Calculated properties

Compound; Space group; Case; Theory; Change in distance of the outermost In atoms from the slab midplane on relaxation [Å]
Cu₂Ho₂In(110) surface; #127; top layer a half-occupied layer of In, then Ho; r²SCAN; -0.19